Simulation summary

According to r2SCAN meta-GGA, CaNb2Pt2 in I4/mmm has a N(E) within ~0.2 eV of E$_{F}$ of 0.860 states/eV per atom.

At the r2SCAN meta-GGA level, half-Heusler CoNbSb (in the CoZnSb lattice) (remark: doubtful: the cells may be in different spin or electronic states, so their differences needn't come from the stated change) shows a N(E) within ~0.2 eV of E$_{F}$ of 1.034 states/eV per atom, an average electron speed at the Fermi level of 2.112 10⁵ m/s, a polarization-averaged intraband plasma energy of 3.201 eV and an orientation-averaged ρλ product of 12.15 10⁻¹⁶ Ω m².

According to DFT-LDA, C$_{2}$Ge$_{7}$Sn in I$\bar{4}$m2, No. 119 (biaxially strained by +2% in the (100) plane, cell otherwise fixed) (remark: doubtful) has a N(E) within ~0.2 eV of E$_{F}$ of 0.175 states/eV per atom.

At the DFT (PBEsol) level, BaCuGe in P-6m2 shows a N(E) within ~0.2 eV of E$_{F}$ of 0.832 states/eV per atom, an average electron speed at the Fermi level of 3.493 10⁵ m/s, a polarization-averaged intraband plasma energy of 4.190 eV, a basal-plane Drude plasma energy ħω_p of 5.011 eV, a c-axis Drude plasma frequency of 1.563 eV and an orientation-averaged ρλ product of 16.21 10⁻¹⁶ Ω m².

According to HISS, CCuLa$_{2}$Pt in P4/mmm, No. 123 (in the La$_{2}$CoCuC lattice) has a N(E) within ~0.2 eV of E$_{F}$ of 0.550 states/eV per atom.

According to r2SCAN+SOC, Ti3Rh in Cmcm has a N(E) within ~0.2 eV of E$_{F}$ of 0.838 states/eV per atom.

At the HSEsol level, SrLaAgCu in F-43m shows a N(E) within ~0.2 eV of E$_{F}$ of 0.721 states/eV per atom and an average electron speed at the Fermi level of 4.401 10⁵ m/s.

At the rSCAN level, AlBNP in Pmm2, No. 25 (+1.2% [001] uniaxial strain) shows a N(E) within ~0.2 eV of E$_{F}$ of 0.159 states/eV per atom and an average electron speed at the Fermi level of 8.539 10⁵ m/s.

At the vdW-DF level, AgCu$_{4}$Ta in F$\bar{4}$3m, No. 216 shows a N(E) within ~0.2 eV of E$_{F}$ of 0.376 states/eV per atom, a VRH shear modulus G of 68.75 GPa, an isotropic Young's modulus in the Voigt–Reuss–Hill (VRH) scheme of 177.2 GPa, an elastic stiffness coefficient c$_{11}$ of 215.9 GPa, an elastic stiffness coefficient c$_{12}$ of 102.0 GPa and an elastic stiffness coefficient c$_{44}$ of 77.94 GPa.

According to MS1, CaCuP in P6$_{3}$/mmc, No. 194 has a N(E) within ~0.2 eV of E$_{F}$ of 0.087 states/eV per atom.

At the DFT-LDA level, ZrPb2 in Cmcm shows a N(E) within ~0.2 eV of E$_{F}$ of 0.393 states/eV per atom.

At the vdW-DF-cx level, Sr2CuZnO4 in P4/mmm (on the lattice of Ba2CuZnO4) shows a N(E) within ~0.2 eV of E$_{F}$ of 0.091 states/eV per atom.

According to HSE06 hybrid DFT, Fe$_{2}$Ti$_{3}$Zn in P4/mmm, No. 123 (at p = 2.5 GPa) has a N(E) within ~0.2 eV of E$_{F}$ of 0.167 states/eV per atom.

According to r2SCAN meta-GGA, C49 Ge$_{2}$Hf (biaxially strained by -4.5% in the (010) plane, cell otherwise fixed) has a N(E) within ~0.2 eV of E$_{F}$ of 0.278 states/eV per atom, an energy relative to the unstrained structure of 80.10 meV atom⁻¹ and a mean in-plane stress σ$_{∥}$ (positive = tensile) of -17.98 GPa.

At the BEEF-vdW level, AlNi$_{2}$Ru$_{3}$ in P3m1, No. 156 shows a N(E) within ~0.2 eV of E$_{F}$ of 0.881 states/eV per atom.

At the DFT-LDA level, Ag$_{2}$CdZn in I$\bar{4}$m2, No. 119 (in the Ag$_{2}$ZnIn lattice) shows a N(E) within ~0.2 eV of E$_{F}$ of 0.290 states/eV per atom and an average electron speed at the Fermi level of 12.78 10⁵ m/s.

At the rVV10 level, Se$_{3}$Ti in P2$_{1}$/m, No. 11 (sheared by +1.2% between the [010] and [100] axes) shows a N(E) within ~0.2 eV of E$_{F}$ of 0.188 states/eV per atom, an energy relative to the unstrained structure of 0.181 meV atom⁻¹ and a shearing stress (τ) of 0.227 GPa.

At the mBEEF level, Au$_{2}$SnZn in Fm$\bar{3}$m, No. 225 (in the MgAu$_{2}$Sn lattice) shows a N(E) within ~0.2 eV of E$_{F}$ of 0.369 states/eV per atom and an average electron speed at the Fermi level of 11.71 10⁵ m/s.

According to DFT-LDA, RuZnZr$_{2}$ in P4/mmm, No. 123 (in the Ti$_{2}$RuZn lattice) has a N(E) within ~0.2 eV of E$_{F}$ of 0.460 states/eV per atom and an average electron speed at the Fermi level of 4.013 10⁵ m/s.

At the rVV10 level, P$_{2}$SiTa in Amm2, No. 38 shows a N(E) within ~0.2 eV of E$_{F}$ of 0.399 states/eV per atom and an average electron speed at the Fermi level of 4.140 10⁵ m/s.

According to rev-vdW-DF2, Ni$_{2}$W$_{3}$ in C2/m, No. 12 has a N(E) within ~0.2 eV of E$_{F}$ of 0.509 states/eV per atom.

At the DFT-LDA level, Ni2GaAl in Fm-3m shows a N(E) within ~0.2 eV of E$_{F}$ of 0.402 states/eV per atom and an average electron speed at the Fermi level of 7.466 10⁵ m/s.

At the DFT-LDA level, Mg4IrAgGe2 in P-6m2 shows a N(E) within ~0.2 eV of E$_{F}$ of 0.242 states/eV per atom.

At the WC level, LaCoGa5 in P4/mmm shows a N(E) within ~0.2 eV of E$_{F}$ of 0.337 states/eV per atom.

According to r2SCAN+SOC, As$_{2}$Ga$_{4}$NP in R3m, No. 160 has a N(E) within ~0.2 eV of E$_{F}$ of 0.058 states/eV per atom.

At the DFT-LDA level, AlBiHg$_{2}$O$_{6}$ in R3, No. 146 shows a N(E) within ~0.2 eV of E$_{F}$ of 0.388 states/eV per atom.

According to HSE06 hybrid DFT, AlInTe$_{3}$ in R32, No. 155 has a N(E) within ~0.2 eV of E$_{F}$ of 0.073 states/eV per atom.

According to HSE06 hybrid DFT, Nd$_{2}$P$_{2}$PdPt in P$\bar{6}$m2, No. 187 (in the La$_{2}$PtPdP$_{2}$ lattice) has a N(E) within ~0.2 eV of E$_{F}$ of 0.203 states/eV per atom, a spin polarisation of the electronic states near the Fermi level of 42.44 % and a largest single-site spin moment (m$_{max}$) of 3.061 Bohr magnetons.

At the LDA (VWN) level, BaCdPt$_{4}$ in F$\bar{4}$3m, No. 216 (in the BaPt$_{4}$In lattice) shows a N(E) within ~0.2 eV of E$_{F}$ of 0.763 states/eV per atom.

At the HSE12s level, In2Al3AsBi4 in R3m shows a N(E) within ~0.2 eV of E$_{F}$ of 0.036 states/eV per atom.

According to optB88-vdW, IrRuW$_{2}$ in I4/mmm, No. 139 has a N(E) within ~0.2 eV of E$_{F}$ of 0.794 states/eV per atom and an average electron speed at the Fermi level of 5.862 10⁵ m/s.

At the r2SCAN+rVV10 level, Ir$_{2}$Nb$_{3}$V$_{3}$ in R32, No. 155 (remark: doubtful: the average over energy may be far from the value at the Fermi level itself, and can even change the other way) shows a N(E) within ~0.2 eV of E$_{F}$ of 0.596 states/eV per atom.